{"compound": "Nb-Ga compound Nb₅Ga₄", "space_group": "#193", "method": "hybrid DFT (HSE06)", "DOS near E_F (about ±0.4 eV) [states/eV per atom]": 0.340}
{"compound": "orthorhombic perovskite scandium chromite(001) slab", "system": "slab thickness = 7.5 Å", "method": "DFT (r2SCAN)", "remark": "not the ground state", "E_surf [J/m^2]": 1.91}
{"compound": "Fe-Co-Ga compound FeCo₂Ga", "space_group": "#225", "system": "Au at the Co position, site fraction 1/16", "method": "PBEsol+DMFT", "max. long-lived d moment (PM state) [Bohr magnetons]": 2.603, "largest instantaneous d-electron local moment [Bohr magnetons]": 2.798}
{"compound": "ZrIBr₂", "space_group": "#63", "system": "Se at the Br position, site fraction 1/16", "method": "r²SCAN-L", "DOS near E_F (about ±0.4 eV) [states/eV per atom]": 0.232}
{"compound": "Ga₅Ge (gallium germanide)", "space_group": "#65", "system": "(010)-oriented surface, slab thickness = 17.9 Å", "method": "DFT (r2SCAN)", "workfunction [eV]": 4.43}
{"compound": "Ta-Pt-Zn compound TaPtZn₂", "space_group": "#99", "system": "(110)-oriented surface, slab thickness = 6.0 Å", "method": "PET-OMat-S (machine-learned potential)", "E_surf [J/m^2]": 1.61}
{"compound": "Ta₃Nb₂CrC₆ (tantalum niobium chromium carbide)", "space_group": "#156", "system": "Ni at the Cr position, site fraction 1/4", "method": "DFT (PBEsol)", "remark": "doubtful", "M_tot per cell [Bohr magnetons]": 4.689}
{"compound": "Ir-Pt-Zn compound IrPt₂Zn", "space_group": "#65", "system": "neutral Zn-on-Pt antisite defect, vs. pure elements, 32 atoms/cell", "method": "vdW-DF-cx", "remark": "doubtful: it includes the strain energy of another functional's geometry", "energy of formation [eV]": 0.05}
{"compound": "Nb₂W₂Se₇Te", "space_group": "#1", "system": "I at the Se position (site 3 of 7), site fraction 1/14", "method": "r²SCAN+D3(BJ)", "DOS near E_F (about ±0.4 eV) [states/eV per atom]": 0.381}
{"compound": "calcium metastannate (CaSnO₃)", "space_group": "#148", "system": "(11-20)-oriented surface, slab thickness = 11.0 Å", "method": "rigid-ion Morse (force field)", "E_surf [J/m^2]": 1.68}
{"compound": "NaTlO₂ (sodium thallium oxide)", "space_group": "#194", "system": "neutral Na vacancy, vs. pure elements, 32 atoms/cell", "method": "DFT (LDA)", "remark": "doubtful: it includes the strain energy of another functional's geometry", "energy of formation [eV]": 4.21}
{"compound": "HfNbTi₃C₅ (hafnium niobium titanium carbide)", "space_group": "#107", "method": "r²SCAN+rVV10", "DOS near E_F (about ±0.4 eV) [states/eV per atom]": 0.210}
{"compound": "InAl₆P₇ (indium aluminum phosphide)", "space_group": "#119", "method": "hybrid DFT (HSE06)", "calculated largest spacing between adjacent energy levels near the Fermi level [eV]": 2.155, "calculated electronic gap between occupied and empty levels [eV]": 2.155}
{"compound": "Ta-Co-Ga compound TaCo₄Ga₃", "space_group": "#139", "method": "r²SCAN+rVV10", "enthalpy of formation [eV atom⁻¹]": -0.30}
{"compound": "In-Ag-Al-Ga compound In₂Ag₁₂AlGa", "space_group": "#139", "method": "MS-PBEl", "enthalpy of formation [eV atom⁻¹]": -0.07}
{"compound": "PbSn2S2Se", "space_group": "Cmc21", "method": "hybrid DFT (HSE06)", "calculated minimum direct band gap [eV]": 1.224}
{"compound": "Ca₂AsH(100) slab", "space_group": "#129", "system": "slab thickness = 8.7 Å", "method": "DFT (PBEsol)", "electron affinity [eV]": 1.74}
{"compound": "Fe-Co-Ni compound Fe₅CoNi₄", "space_group": "#123", "system": "(110)-oriented surface, slab thickness = 5.2 Å", "method": "HSE12s", "magnetic moment per atom [μB/atom]": 2.18}
{"compound": "elemental silicon-III(110) slab", "system": "hydrogen-terminated film, 4.7 Å thick", "lab value": "bulk Si (BC8, Ia-3): band gap = 0.03 eV (direct)", "method": "DFT (PBEsol)", "calculated minimum direct band gap [eV]": 2.034}
{"compound": "NaSrPb3B3N6", "space_group": "R-3m", "method": "PET-OMAD-S (machine-learned potential)", "remark": "doubtful: the cell and its end members may not have kept one structure", "NaSr₄B₃N₆–NaPb₄B₃N₆ mixing energy (Im-3m endmembers as reference) [meV per atom]": -9.603}
{"compound": "Mn-Cu-In compound MnCu₄In", "space_group": "#186", "system": "(10-10)-oriented surface, slab thickness = 8.4 Å", "method": "DFT (PBEsol)", "calculated bandgap [eV]": 0.00}
{"compound": "Sr₂Mn₃As₂O₂(100) slab", "space_group": "#139", "system": "slab thickness = 5.8 Å", "method": "PBEsol+DMFT", "max. long-lived d moment (PM state) [Bohr magnetons]": 4.635, "largest instantaneous d-electron local moment [Bohr magnetons]": 4.672}
{"compound": "Sc₂Zr₂BiAs (scandium zirconium bismuth arsenide)", "space_group": "#107", "system": "neutral Zr-on-Sc antisite defect (9-fold site), 30-atom simulation cell", "method": "r²SCAN+SOC", "DOS near E_F (about ±0.4 eV) [states/eV per atom]": 0.797}
{"compound": "Sr2Cu", "space_group": "Pnma", "system": "(010) surface, 4.3 Å film", "method": "hybrid DFT (HSE06)", "DOS near E_F (about ±0.2 eV) [states/eV per atom]": 0.614}